First-principles data

monoclinic HfO₂ (space group P2₁/c, monoclinic), Rh_Hf, total magnetic moment 1 μB for q = -2 and 0 μB for q = -3, metastable configuration at q = -2; HSE06 hybrid DFT (remark: the host also self-traps holes; such values missed their lab check); emission width at 0 K (hole capture at charge -3): 0.48 eV